non-crystalline In–Ga–Zn oxide with [In]:[Ga]:[Zn] = 2:3:1, O atom (bonded to 3 In; 2.62 Å from the defect) at an O vacancy with one H 3.4 Å away (charge -1; as H on metal; the missing O was bonded to 2 In, 1 Ga and 1 Zn; the metals nearest to the vacant site are In at 1.5 Å, In at 1.8 Å, In at 2.6 Å, In at 2.8 Å and Ga at 3.4 Å); HSE06 on r2SCAN geometries (remark: such values missed their lab check; a learned potential made the glass; metals trap two of the electrons, and in HSE06 such forms are almost never as stable as charge +1); ¹⁷O QCC (C_Q) 5.77 MHz
non-crystalline In–Ga–Zn oxide with [In]:[Ga]:[Zn] = 2:1:1, O atom (neighbours Ga at 1.82 Å (which has 4 O), In at 2.25 Å (6 O), In at 2.31 Å (6 O), In at 2.39 Å (6 O); 2.19 Å from the defect) at an O vacancy (charge +2; the missing O was bonded to 2 In and 1 Ga; nearest metals In at 2.0 Å, In at 2.3 Å, Ga at 2.5 Å, In at 3.1 Å and In at 3.4 Å); r2SCAN (remark: such values missed their lab check; a learned potential made the glass; includes a lasting rearrangement of the glass); ¹⁷O QCC (C_Q) -3.44 MHz; quadrupolar asymmetry 0.73